DFT results

solid Al(thf)Cl3, molecular crystal, space group P21, hypothetical packing copied from the Ga analogue | PBE0-D4//rev-vdW-DF2 (remark: the same calculation in rev-vdW-DF2 missed its lab check on differences between like compounds) | static-lattice sublimation energy: 99.1 kJ/mol | heat of sublimation at 298 K: 94.5 kJ/mol | van der Waals (D4) contribution to the static-lattice sublimation energy: 74.6 kJ/mol
amorphous InGaZnO4 of low density (4.75 g/cm³), Ga atom (bonded to 4 O; 3.99 Å from the defect) at an O vacancy (charge +2; the missing O was bonded to 1 Ga and 2 Zn; nearest metals Ga at 2.5 Å, Zn at 2.8 Å, Zn at 2.9 Å, In at 3.0 Å and Ga at 3.7 Å) | HSE06 on r2SCAN geometries (remark: such values missed their lab check; a learned potential made the glass) | ⁷¹Ga quadrupolar coupling constant C_Q: 12.8 MHz
aqueous-phase reaction of Si(OH)2(CH3)(NHSiH3) with H3PO4 to form Si(OH)2(CH3)(OP(O)(OH)2) and SiH3(NH2), 1 mol dm⁻³ in pure water, undissociated forms, no explicit solvent | PBE0-D3(BJ)/SMD//B3LYP-D4 (remark: checked against only a few measurements) | reaction Gibbs energy Δ_rG at 25 °C: -35.6 kJ/mol
hydroxylated monoclinic ZrO2(-111), with 4.5 bridging OH per nm², carrying the product of O-H* + RuO4 → O-RuO3(OH)*, H2 adsorbed, 1.33 nm² cell, gas at 10 Pa | transition-state theory on optB88-vdW//r2SCAN+rVV10 (remark: not checked against measurements) | common logarithm of the fraction of sites occupied by the intact molecule at equilibrium at 250 °C, disregarding reactions: -8.3
α-cristobalite SiO2(101) surface with 4.9 single silanol groups per nm², C atom (in C6H19BHfN3O2; bonded to 3 H and N; one of 6 alike) of the adsorbed product of the step B-O-H* + Hf(NMe2)4 → B-O-Hf(NMe2)3* + HNMe2 (earlier: BCl3 binds at O-H and loses Cl as HCl, then H2O replaces the grafted group's Cl with OH, releasing HCl (twice)), θ = 0.61 nm⁻² | r2SCAN+rVV10 (remark: the product may have lower forms) | length of the shortest carbon–hydrogen bond: 1.09 Å | longest C–H bond length: 1.10 Å | carbon–nitrogen bond length: 1.45 Å | Δz above the uppermost heavy atom of the adsorbate-free surface: 5.0 Å
free-standing (001) slab of polar orthorhombic (Pca21) HfO2 with 6 cation layers, polar axis c, with 1 × (O²⁻ added on the positive face and O²⁻ taken off on the negative face) per 26 Å² cell, faces named by its polarization as cut | r2SCAN+rVV10 (remark: not checked against measurements; the film left that phase as it relaxed, and what it became depends on the search) | average bond length of 2-fold coordinated O at the positive polar surface: 2.03 Å | average q_Bader of O bound to 2 cations (P+ face): -1.28 e | average bond length of 3-fold coordinated O at the positive polar surface: 2.04 Å | average q_Bader of O bound to 3 cations (P+ face): -1.27 e | average bond length of 4-fold coordinated O at the positive polar surface: 2.23 Å | average q_Bader of O bound to 4 cations (P+ face): -1.36 e
the reaction BH2Cl* → BHCl* + H* on Mo(111) | harmonic transition-state theory on r2SCAN+rVV10//rev-vdW-DF2 (remark: the same calculation in rev-vdW-DF2 missed its lab check on barriers; the barrier may be far too high, as the path may not begin at the reactant's lowest pose; a reactant or product has no intact minimum; further bonds break past the saddle) | log10 of the forward rate coefficient in s⁻¹ at 200 °C: 9.9 | log10 of the forward rate coefficient in s⁻¹ at 300 °C: 10.6 | log10 of the forward rate coefficient in s⁻¹ at 400 °C: 11.0 | log10 of the fraction of gas-phase collisions with the surface that lead to reaction at 300 °C: 0.0
amorphous Hf2Si (a-Hf2Si), simulated melt quench, clamped nuclei | LDA + Kubo-Greenwood on PBEsol geometries (remark: the same calculation in r2SCAN missed its lab check on glasses; not fully relaxed; a learned potential made the glass) | ρ(T → 0): 188 uOhm cm
Ta_i in amorphous WN, inserted into the largest voids, then relaxed, average over sites | r²SCAN (remark: a learned potential made the glass) | Q_B(Ta) at the TS of the lowest-E_a hop: 1.95 e | V_Bader(Ta) at the lowest-barrier saddle point: 12.2 Å3 | local magnetic moment of Ta at the transition state of the lowest-barrier jump: 0.0 μB | minimum Ta–neighbour separation at the saddle point of the most facile hop: 2.00 Å
MgO (Fm-3m), Ni on Mg's site, neutral, 2 unpaired electrons, 1e20 defects/cm³ | HSE06 (partly with r2SCAN force constants) + T-matrix and Boltzmann transport (remark: the same calculation in r2SCAN missed its lab check; leaves out scattering by the defect's spin or reorientation) | phonon thermal conductivity at room temperature with mean free paths limited to 20 nm by boundary scattering: 18.3 W/(m K) | phonon thermal conductivity at room temperature with mean free paths limited to 100 nm by boundary scattering: 28.9 W/(m K) | phonon thermal conductivity at room temperature with mean free paths limited to 1000 nm by boundary scattering: 38.5 W/(m K)
defect complex V_O + 2 F near the heterointerface of an amorphous Al2O3 film on amorphous SiO2, 1.2 Å deep in a-Al2O3, measured from interface 1 | r²SCAN (remark: one site in one model; a nearby site is lower; a lower state of another sort isn't counted; includes a wider rearrangement of the stack; a lower structure may be missing; not checked against measurements) | binding energy (positive if bound) relative to 2 separate atoms of interstitial F 5.1 Å into the amorphous Al2O3, Fermi level at the VBM of amorphous Al2O3: 2.37 eV | E_B (bound if positive) relative to 2 separate interstitial F atoms at 5.1 Å in a-Al2O3, for E_F = E_midgap(a-Al2O3): 3.00 eV
CH3CHCO* + O* → CH2CHCO* + OH* step on the (0001) surface of Co | rev-vdW-DF2 | length of the breaking C-H bond in the transition state: 1.50 Å | H···O distance in the TS geometry (bond making): 1.27 Å | imaginary frequency of the transition state (magnitude, rigid slab): 1523 cm-1 | net Bader charge of the adsorbate at the transition state: -1.48 e | ZPE correction to E_a,fwd: -0.19 eV